First-principles data

tetragonal (P42/nmc) HfO2 co-doped with Gd on 6.25% and Sc on 6.25% of the cation sites, with compensating vacancies on 3.12% of the O sites, 0 GPa, Hf28Gd2Sc2O62 quasirandom supercell, single configuration
functional: PBEsol
remark: the same calculation in r2SCAN+rVV10 missed its lab check; the tetragonal cell is distorted, and is tetragonal only on average
total energy difference with respect to the polar Pca2_1 polymorph: -9.6 meV per formula unit

HfO2 in the tetragonal P42/nmc phase with 6.25% indium and 6.25% tantalum substitution on the cation sublattice, 0 GPa, Hf28In2Ta2O64 quasirandom supercell, single configuration
functional: HSE06 on r2SCAN+rVV10 geometries
remark: the same calculation in r2SCAN+rVV10 missed its lab check
total energy difference with respect to the polar Pca2_1 polymorph: 66.1 meV per formula unit

HfO2 in the monoclinic P21/c phase with cation-site fractions of 6.25% Y and 3.12% Ti and a compensating O-site vacancy fraction of 1.56%, 0 GPa, Hf29Y2TiO63 quasirandom supercell, single configuration
functional: PBEsol
remark: not checked against measurements
total energy difference with respect to the polar Pca2_1 polymorph: -55.9 meV per formula unit

non-polar Pbcn phase of HfO2 with 3.12% of the cations replaced by Ba and 1.56% of the O sites vacant for charge compensation, 0 GPa, Hf31BaO63 quasirandom supercell, single configuration
functional: PBEsol
remark: not checked against measurements
total energy difference with respect to the polar Pca2_1 polymorph: 69.0 meV per formula unit

Zr:HfO2 (monoclinic P21/c, 50% cation substitution, adjacent cation planes ⊥ polar-phase a axis filled in sequence), relaxed lattice, Hf16Zr16O64 simulation cell
functional: HSE06 on r2SCAN+rVV10 geometries
remark: not checked against measurements
total energy difference with respect to the polar Pca2_1 polymorph: -65.7 meV per formula unit

non-polar Pbcn phase of Hf0.5Zr0.5O2 with 12.5% of the cations replaced by Bi and 3.12% of the O sites vacant for charge compensation, 0 GPa, Hf14Zr14Bi4O62 quasirandom supercell, single configuration
functional: HSE06 on r2SCAN+rVV10 geometries
remark: not checked against measurements
total energy difference with respect to the polar Pca2_1 polymorph: 4.2 meV per formula unit

HfO2 in the tetragonal P42/nmc phase with 12.5% lanthanum and 6.25% molybdenum substitution on the cation sublattice, 0 GPa, Hf26La4Mo2O64 quasirandom supercell, single configuration
functional: HSE06 on r2SCAN+rVV10 geometries
remark: the same calculation in r2SCAN+rVV10 missed its lab check; the tetragonal cell is distorted, and is tetragonal only on average
total energy difference with respect to the polar Pca2_1 polymorph: -26.0 meV per formula unit

tetragonal (P42/nmc) Hf0.5Zr0.5O2 with Nd on 18.8% of the cation sites and compensating vacancies on 4.69% of the O sites, stress-free, one quasi-random Hf13Zr13Nd6O61 cell
functional: r2SCAN+rVV10
remark: this method missed its lab check; the polar phase is strongly distorted; the tetragonal cell is distorted, and is tetragonal only on average; nearer to cubic than to tetragonal
total energy difference with respect to the polar Pca2_1 polymorph: -52.8 meV per formula unit

Cr-doped tetragonal (P42/nmc) ZrO2 with Cr on 6.25% of cation sites and compensating vacancies on 1.56% of O sites, 0 GPa, Zr30Cr2O63 quasirandom supercell, single configuration
functional: r2SCAN
remark: the same calculation in r2SCAN+rVV10 missed its lab check
total energy difference with respect to the polar Pca2_1 polymorph: 26.3 meV per formula unit

C-substituted ZrO2 with the tetragonal P42/nmc structure and an C cation fraction of 6.25%, 0 GPa, Zr30C2O64 quasirandom supercell, single configuration
functional: HSE06 on r2SCAN+rVV10 geometries
remark: the same calculation in r2SCAN+rVV10 missed its lab check; the tetragonal cell is distorted, and is tetragonal only on average
total energy difference with respect to the polar Pca2_1 polymorph: 9.7 meV per formula unit

non-polar Pbcn phase of HfO2 with 6.25% of the cations replaced by La and 3.12% by W, 0 GPa, Hf29La2WO64 quasirandom supercell, single configuration
functional: PBEsol
remark: not checked against measurements
total energy difference with respect to the polar Pca2_1 polymorph: 50.4 meV per formula unit

cation-anion co-doped Hf0.5Zr0.5O2 (Al on 12.5% of metal sites, F on 6.25% of anion sites) in the antipolar orthorhombic Pbca phase, 0 GPa, Hf14Zr14Al4O60F4 quasirandom supercell, single configuration
functional: PBEsol
remark: not checked against measurements; a more distorted form of the stress-free polar phase is lower
total energy difference with respect to the polar Pca2_1 polymorph: 11.4 meV per formula unit

antipolar orthorhombic (Pbca) Hf0.5Zr0.5O2 with Al on 6.25% of the cation sites, Ga on 6.25% of the cation sites and compensating vacancies on 3.12% of the O sites, stress-free, one quasi-random Hf14Zr14Al2Ga2O62 cell
functional: LDA
remark: not checked against measurements; the polar phase is strongly distorted
total energy difference with respect to the polar Pca2_1 polymorph: 7.6 meV per formula unit

6.25 cat.% Sc-doped tetragonal HfO2 (P42/nmc) with 1.56% compensating plus 3.12% uncompensated vacancies on the O sites, 0 GPa, Hf30Sc2O61 quasirandom supercell, single configuration
functional: r2SCAN
remark: the same calculation in r2SCAN+rVV10 missed its lab check; the tetragonal cell is distorted, and is tetragonal only on average
total energy difference with respect to the polar Pca2_1 polymorph: 37.8 meV per formula unit

antipolar Pbca phase of HfO2 with 12.5% of the cations replaced by Y, another 6.25% by Si and 3.12% of the O atoms removed for charge compensation, 0 GPa, Hf26Y4Si2O62 quasirandom supercell, single configuration
functional: PBEsol
remark: not checked against measurements; the polar phase is strongly distorted
total energy difference with respect to the polar Pca2_1 polymorph: -3.4 meV per formula unit

(Al, Nb) co-doped monoclinic Hf0.5Zr0.5O2 (P21/c) with 12.5% Al and 12.5% Nb on the cation sites, 0 GPa, Hf12Zr12Al4Nb4O64 quasirandom supercell, single configuration
functional: r2SCAN+rVV10
remark: not checked against measurements
total energy difference with respect to the polar Pca2_1 polymorph: -45.0 meV per formula unit

monoclinic (P21/c) Hf0.5Zr0.5O2 with Sm on 18.8% of the cation sites and compensating vacancies on 4.69% of the O sites, stress-free, one quasi-random Hf13Zr13Sm6O61 cell
functional: r2SCAN
remark: not checked against measurements; the polar phase is strongly distorted; a more distorted form of the stress-free polar phase is lower
total energy difference with respect to the polar Pca2_1 polymorph: -18.7 meV per formula unit

antipolar orthorhombic (Pbca) ZrO2 with Ge on 6.25% of the cation sites, with the dopants filling adjacent cation planes in turn, normal to the polar phase's c axis, relaxed lattice, Zr30Ge2O64 simulation cell
functional: r2SCAN+rVV10
remark: not checked against measurements
total energy difference with respect to the polar Pca2_1 polymorph: 22.5 meV per formula unit

tetragonal (P42/nmc) ZrO2 with Sc on 3.12% of the cation sites and Nb on 3.12% of the cation sites, stress-free, one quasi-random Zr30ScNbO64 cell
functional: LDA
remark: the same calculation in r2SCAN+rVV10 missed its lab check
total energy difference with respect to the polar Pca2_1 polymorph: 11.4 meV per formula unit

Dy-doped tetragonal (P42/nmc) HfO2 with Dy on 18.8% of cation sites and compensating vacancies on 4.69% of O sites, 0 GPa, Hf26Dy6O61 quasirandom supercell, single configuration
functional: r2SCAN
remark: the same calculation in r2SCAN+rVV10 missed its lab check; the polar phase is strongly distorted; the tetragonal cell is distorted, and is tetragonal only on average; nearer to cubic than to tetragonal
total energy difference with respect to the polar Pca2_1 polymorph: -49.9 meV per formula unit

tin-doped tetragonal HfO2 (P42/nmc) with 6.25% of cation sites taken by Sn and 1.56% of O sites empty without charge compensation, 0 GPa, Hf30Sn2O63 quasirandom supercell, single configuration
functional: PBEsol
remark: the same calculation in r2SCAN+rVV10 missed its lab check; the tetragonal cell is distorted, and is tetragonal only on average
total energy difference with respect to the polar Pca2_1 polymorph: 46.4 meV per formula unit

Al-doped tetragonal (P42/nmc) HfO2 with Al on 6.25% of cation sites and compensating vacancies on 1.56% of O sites, 0 GPa, Hf30Al2O63 quasirandom supercell, single configuration
functional: LDA
remark: the same calculation in r2SCAN+rVV10 missed its lab check; the tetragonal cell is distorted, and is tetragonal only on average
total energy difference with respect to the polar Pca2_1 polymorph: 17.4 meV per formula unit

ZrO2 in the monoclinic P21/c phase with cation-site fractions of 12.5% Y and 6.25% Ti and a compensating O-site vacancy fraction of 3.12%, 0 GPa, Zr26Y4Ti2O62 quasirandom supercell, single configuration
functional: r2SCAN
remark: not checked against measurements; the polar phase is strongly distorted
total energy difference with respect to the polar Pca2_1 polymorph: -26.9 meV per formula unit

HfO2 with the monoclinic P21/c structure and 12.5% cationic substitution by Sn, 0 GPa, Hf28Sn4O64 quasirandom supercell, single configuration
functional: HSE06 on r2SCAN+rVV10 geometries
remark: not checked against measurements
total energy difference with respect to the polar Pca2_1 polymorph: -59.9 meV per formula unit

HfO2 with the monoclinic P21/c structure, Yb acceptors on 12.5% of the cation sublattice, O-site vacancies (3.12%) providing charge compensation, 0 GPa, Hf28Yb4O62 quasirandom supercell, single configuration
functional: r2SCAN+rVV10
remark: not checked against measurements
total energy difference with respect to the polar Pca2_1 polymorph: -22.5 meV per formula unit

monoclinic (P21/c) Hf0.25Zr0.75O2 with uncompensated vacancies on 3.12% of the O sites, stress-free, one quasi-random Zr24Hf8O62 cell
functional: PBEsol
remark: not checked against measurements
total energy difference with respect to the polar Pca2_1 polymorph: -45.3 meV per formula unit

non-polar Pbcn phase of HfO2 with 6.25% of the cations replaced by Ni and 3.12% of the O sites vacant for charge compensation, 0 GPa, Hf30Ni2O62 quasirandom supercell, single configuration
functional: r2SCAN+rVV10
remark: not checked against measurements
total energy difference with respect to the polar Pca2_1 polymorph: 88.0 meV per formula unit

monoclinic P21/c HfO2 with 12.5% of the cation sites substituted by W and 6.25% left vacant for charge compensation, 0 GPa, Hf26W4O64 quasirandom supercell, single configuration
functional: r2SCAN+rVV10
remark: not checked against measurements
total energy difference with respect to the polar Pca2_1 polymorph: -47.7 meV per formula unit

tetragonal (P42/nmc) HfO2 co-doped with Y on 12.5% and Ce on 6.25% of the cation sites, with compensating vacancies on 3.12% of the O sites, 0 GPa, Hf26Y4Ce2O62 quasirandom supercell, single configuration
functional: r2SCAN
remark: the same calculation in r2SCAN+rVV10 missed its lab check; the polar phase is strongly distorted; the tetragonal cell is distorted, and is tetragonal only on average
total energy difference with respect to the polar Pca2_1 polymorph: 0.0 meV per formula unit

(In, Nb) co-doped monoclinic HfO2 (P21/c) with 3.12% In and 3.12% Nb on the cation sites, 0 GPa, Hf30InNbO64 quasirandom supercell, single configuration
functional: HSE06 on r2SCAN+rVV10 geometries
remark: not checked against measurements
total energy difference with respect to the polar Pca2_1 polymorph: -66.0 meV per formula unit

HfO2 + 50 at.% Zr (cation basis), orthorhombic Pbca, antipolar, 0 GPa, Hf16Zr16O64 quasirandom supercell, single configuration
functional: HSE06 on r2SCAN+rVV10 geometries
remark: not checked against measurements
total energy difference with respect to the polar Pca2_1 polymorph: -10.5 meV per formula unit

monoclinic (P21/c) HfO2 with Y on 6.25% of the cation sites, Si on 3.12% of the cation sites and compensating vacancies on 1.56% of the O sites, stress-free, one quasi-random Hf29Y2SiO63 cell
functional: PBEsol
remark: not checked against measurements
total energy difference with respect to the polar Pca2_1 polymorph: -47.5 meV per formula unit